First-principles data

Formula & Symmetry & Case & Theory & Remark & Result & experiment \\
\hline
HfZrN2 & P4/mmm & W substituting for Zr, under -0.8% of biaxial strain in the (001) plane, 1 in 8 & DFT (PBEsol) & doubtful & average DOS within approximately ±0.4 eV of the Fermi level 0.306 states/eV per atom & - \\
MnRh & Pm-3m & - & DFT (PBEsol) & - & average DOS within approximately ±0.4 eV of the Fermi level 0.778 states/eV per atom; spin polarisation in the vicinity of the Fermi level 68.32 %; maximum spin magnetic moment on a single atom 3.384 Bohr magnetons; orientationally averaged unscreened plasma frequency 6.023 eV; orientation-averaged ρλ product 7.438 10⁻¹⁶ Ω m² & MnRh (tetragonal CuAu (L1_0) type, P4/mmm): ordered moment 2.3 μB (for Mn, 77 K, neutron diffraction) \\
trigonal ordered In$_{0.5}$Ga$_{0.5}$Se & P-3m1 & - & r2SCAN+D3(BJ) & - & orientationally averaged effective hole mass (harmonic average) 0.255 m_e & - \\
hexagonal CuNb & P6$_{3}$/mmc & (11-20) face, 6.0 Å film & DFT (PBEsol) & - & work function φ 4.02 eV & - \\
monoclinic NbTaTiSi$_{6}$ & P2 & - & PET-MAD-S 1.6 (machine-learned potential) & - & atomic volume 14.2 A^3/atom & - \\
cubic InZr$_{3}$N$_{4}$ & Pm-3m & - & DFT (PBE) & doubtful & average DOS within approximately ±0.4 eV of the Fermi level 0.321 states/eV per atom & - \\
rhombohedral Si$_{2}$CGe & R3m & (11-20) face, 5.2 Å film & revPBE & - & average DOS within approximately ±0.2 eV of the Fermi level 0.318 states/eV per atom & - \\
orthorhombic ordered Zr$_{0.5}$Ti$_{0.5}$O$_{2}$ & P2$_{1}$2$_{1}$2 & (001) face, 11.4 Å film & optB88-vdW & - & specific surface energy 2.58 J m⁻² & - \\